DFT results

When V_Sc in orthorhombic perovskite ScAlO₃ is calculated with HSE, the (2−/3−) level relative to the valence band maximum is 1.70 eV and the (2−/3−) level's depth below the conduction band minimum is 4.87 eV.
When N_O in zircon-type ZrSiO₄ is calculated with HSE, the metastable (3+/2+) level relative to the valence band maximum is 0.74 eV and the metastable (3+/2+) level's depth below the conduction band minimum is 5.71 eV.
When Ba1 Cr1 S2 [P4/nmm] is calculated with r²SCAN, the shortest Cr–S bond length is 2.42 Å and the shortest Ba–S bond length is 3.11 Å.
We ran r²SCAN on the (101̄0) facet of Mg1 Y1 Zn1 [P6̄2m] (terminated by Mg1 Y1 Zn1 over Mg) and found that its work function φ is 3.51 eV.
When N on O's site next to Y on Hf's site in monoclinic HfO2 [P21/c] is calculated with HSE (remark: the host may rearrange around N_O–Y_Hf(+2); the host may rearrange around N_O–Y_Hf(+1)), the (2+/+) level relative to the valence band maximum is 1.66 eV and the (2+/+) level's depth below the conduction band minimum is 4.03 eV.
When the (112) surface of CdZnTe2 [P-4m2] (ending in Te over CdZn, from the bulk band edges) is calculated with HSE, the electron affinity (EA) is 3.81 eV.
We ran r²SCAN on the (310) surface of W4Mo5 [I4/mmm] (ending in W2Mo over 3 Mo) and found that its specific surface energy is 3.70 J m-2.
We ran r²SCAN+rVV10 with HSE06 band edges on Ga on In's site in BiIn2GaS6 [P21/m] (site 2e at 0.24 0.25 0.78, in the growth that favours it most) and found that its defect formation energy E^f for a mid-gap Fermi level is 0.39 eV.
When the (0001) facet of O2 Se1 Sm2 [P3̄m1] (terminated by O over Sm) is calculated with r²SCAN, the vertical relaxation of surface oxygen (negative towards the centre of the slab) is -0.02 Å.
We ran r²SCAN on the (001) facet of pirquitasite (Ag₂ZnSnS₄) [I4̄] (terminated by a half layer of AgZn over 2 S, from the bulk band edges) and found that its electron affinity (EA) is 3.92 eV.
When the (311) facet of Mn1 O6 Sr2 Zr1 [Fm3̄m] (terminated by SrO₂ (out of SrO₃) over Zr, from the bulk band edges) is calculated with r²SCAN+U, the ionization potential is 5.72 eV.
When F on O's site in BiO(IO3) [Pca21] (site 4a at 0.24 0.0 0.74) is calculated with HSE, the (+/−) level relative to the valence band maximum is 2.76 eV and the (+/−) level's depth below the conduction band minimum is 0.79 eV.
When V_As in As2 Be1 [C2/c] (site 4e at 0 0.07 0.25) is calculated with r²SCAN with HSE06 band edges (remark: further charges may be stable), the no. of unpaired e⁻ (charge +1) is 0.00 and the no. of unpaired e⁻ (charge 0) is 1.
When the (001) facet of tetragonal double perovskite Sr₂CdWO₆ (terminated by a half layer of Sr over O) is calculated with r²SCAN, the E_CBM − ESS (lowest unoccupied surface state) is 0.48 eV and the scalar surface stress ½ Tr f (positive if tensile) is -0.8 N/m.
We ran r²SCAN with HSE06 band edges on F vacancy in AcSF [P4/nmm] and found that its no. of unpaired e⁻ (charge +1) is 0.00 and its no. of unpaired e⁻ (charge 0) is 1.
We ran r²SCAN with HSE06 band edges on Al_Zn in Ga1 N1 O1 Zn1 [Pca2₁] and found that its (+/0) level relative to the valence band maximum is 2.65 eV and its (+/0) level's depth below the conduction band minimum is 0.03 eV.